Computed values

Within HSE06 on r2SCAN geometries, an In atom (bonded to 5 O; 3.89 Å from the defect) at an O vacancy (charge +2; the missing O was bonded to 2 In and 1 Ga; nearest metals Ga at 2.0 Å, In at 2.2 Å, In at 2.6 Å, In at 3.0 Å and Ga at 3.4 Å) in amorphous In-Ga oxide (In:Ga = 2:1) (remark: such values missed their lab check, which had only other elements; a learned potential made the glass) is found to have a ¹¹⁵In quadrupolar coupling constant C_Q of -154 MHz.
Within r²SCAN, an In atom (bonded to 5 O; to 6 O without the defect; 2.46 Å from the defect) at an O vacancy (charge 0; the missing O was bonded to 4 In; nearest metals In at 2.0 Å, In at 2.2 Å, In at 2.5 Å, In at 2.5 Å and In at 3.4 Å) in amorphous In2O3 (remark: such values missed their lab check, which had only other elements; a learned potential made the glass; it may ionize in a larger cell) is found to have a ¹¹⁵In quadrupolar coupling constant C_Q of 206 MHz and an asymmetry ηQ of the quadrupole coupling tensor of 0.60.
Within LAK on r2SCAN geometries, an In atom (bonded to 5 O; 3.30 Å from the defect) at an O vacancy holding one H (charge +1; as H on metal; the missing O was bonded to 1 In, 1 Ga and 1 Zn; nearest metals Ga at 1.7 Å, In at 2.3 Å, Zn at 2.4 Å, In at 3.3 Å and Zn at 3.3 Å) in a-InGaZnO (In:Ga:Zn = 2:1:2) (remark: such values missed their lab check, which had only other elements; a learned potential made the glass) is found to have a ¹¹⁵In quadrupolar coupling constant C_Q of -124 MHz.
Within LAK on r2SCAN geometries, an In atom (bonded to 5 O and 1 H; to 5 O without the defect; 1.82 Å from the defect) at an O vacancy holding one H (charge -1; as H on metal; the missing O was bonded to 3 In; nearest metals In at 1.8 Å, In at 2.1 Å, In at 2.4 Å, In at 3.4 Å and In at 3.6 Å) in a-In-Zn-O (cation ratio In:Zn = 5:1) (remark: such values missed their lab check, which had only other elements; a learned potential made the glass; it may ionize in a larger cell; metals trap two of the electrons, and in HSE06 such forms are almost never as stable as charge +1) is found to have a ¹¹⁵In quadrupolar coupling constant C_Q of -123 MHz.
An In atom (bonded to 5 O; 3.26 Å from the defect) at interstitial H (charge -1; as H on metal; nearest metals Zn at 1.6 Å, Ga at 1.7 Å, Zn at 3.0 Å, Ga at 3.2 Å and In at 3.3 Å) in melt-quenched amorphous InGaZnO4 (quench rate 3 K/ps) was studied in r²SCAN (remark: such values missed their lab check, which had only other elements; a learned potential made the glass; usually not the lowest form at this charge), where its ¹¹⁵In quadrupolar coupling constant C_Q equals 178 MHz and its asymmetry ηQ of the quadrupole coupling tensor equals 0.57.
Within HSE06 on r2SCAN geometries, an In atom (bonded to 6 O; 3.61 Å from the defect) at interstitial H (charge -1; as a hydroxyl; nearest metals Ga at 2.3 Å, In at 2.4 Å, Ga at 2.6 Å, In at 2.6 Å and In at 3.4 Å) in a-In-Ga-O (cation ratio In:Ga = 3:1) (remark: such values missed their lab check, which had only other elements; a learned potential made the glass; it may ionize in a larger cell; metals trap two of the electrons, and in HSE06 such forms are almost never as stable as charge +1; the sign means little, as η is near 1) is found to have a ¹¹⁵In quadrupolar coupling constant C_Q of 196 MHz.
An In atom (bonded to 5 O at 2.09 to 2.24 Å) in a-In-Ga-O (cation ratio In:Ga = 1:2) (quenched structure 5, no defects) was studied in r2SCAN with semicore states (remark: such values missed their lab check, which had only other elements; a learned potential made the glass), where its ¹¹⁵In quadrupolar coupling constant C_Q equals 357 MHz.
Within r²SCAN, an In atom (bonded to 5 O; 3.20 Å from the defect) at an O vacancy (charge +2; the missing O was bonded to 2 In, 1 Ga and 1 Zn; nearest metals In at 2.5 Å, Zn at 2.5 Å, In at 2.6 Å, Ga at 3.1 Å and Ga at 3.1 Å) in a-InGaZnO (In:Ga:Zn = 3:2:1) (remark: such values missed their lab check, which had only other elements; a learned potential made the glass) is found to have a ¹¹⁵In quadrupolar coupling constant C_Q of -154 MHz and an asymmetry ηQ of the quadrupole coupling tensor of 0.43.
Within r2SCAN with semicore states, an In atom (bonded to 5 O at 2.05 to 2.23 Å) in a-InGaZnO (In:Ga:Zn = 2:3:1) (quenched structure 8, no defects) (remark: such values missed their lab check, which had only other elements; a learned potential made the glass) is found to have a ¹¹⁵In quadrupolar coupling constant C_Q of 374 MHz.
Within LAK on r2SCAN geometries, an In atom (bonded to 4 O at 2.03 to 2.10 Å) in a-In-Zn-O (cation ratio In:Zn = 2:1) (quenched structure 6, no defects) (remark: such values missed their lab check, which had only other elements; a learned potential made the glass) is found to have a ¹¹⁵In quadrupolar coupling constant C_Q of 153 MHz.
An In atom (bonded to 5 O; to 6 O without the defect; 2.33 Å from the defect) at an O vacancy holding one H (charge -1; as H on metal; the missing O was bonded to 1 In, 1 Ga and 1 Zn; nearest metals Zn at 1.7 Å, Ga at 1.7 Å, In at 2.3 Å, In at 2.8 Å and Zn at 3.2 Å) in a-InGaZnO (In:Ga:Zn = 2:1:3) was studied in HSE06 on r2SCAN geometries (remark: such values missed their lab check, which had only other elements; a learned potential made the glass; it may ionize in a larger cell; metals trap two of the electrons, and in HSE06 such forms are almost never as stable as charge +1), where its ¹¹⁵In quadrupolar coupling constant C_Q equals 214 MHz.
An In atom (bonded to 5 O; 3.79 Å from the defect) at an O vacancy holding one H (charge +1; as H on metal; the missing O was bonded to 1 In and 2 Ga; nearest metals Ga at 1.9 Å, Ga at 1.9 Å, In at 2.4 Å, In at 3.4 Å and Ga at 3.5 Å) in a-In-Ga-O (cation ratio In:Ga = 1:1) was studied in HSE06 on r2SCAN geometries (remark: such values missed their lab check, which had only other elements; a learned potential made the glass), where its ¹¹⁵In quadrupolar coupling constant C_Q equals 108 MHz.
Within r²SCAN, an In atom (bonded to 6 O; 3.86 Å from the defect) at interstitial H (charge -1; as H on metal; nearest metals In at 1.8 Å, In at 2.8 Å, Zn at 2.9 Å, Ga at 3.2 Å and In at 3.2 Å) in a-InGaZnO (In:Ga:Zn = 10:1:1) (remark: such values missed their lab check, which had only other elements; a learned potential made the glass; usually not the lowest form at this charge; includes a lasting rearrangement of the glass; the sign means little, as η is near 1) is found to have a ¹¹⁵In quadrupolar coupling constant C_Q of -214 MHz and an asymmetry ηQ of the quadrupole coupling tensor of 0.96.
An In atom (bonded to 6 O at 2.13 to 2.24 Å) in amorphous In-Ga-Zn oxide (In:Ga:Zn = 3:1:1) (defect-free, quenched sample 8) was studied in r2SCAN with semicore states (remark: such values missed their lab check, which had only other elements; a learned potential made the glass), where its ¹¹⁵In quadrupolar coupling constant C_Q equals 175 MHz.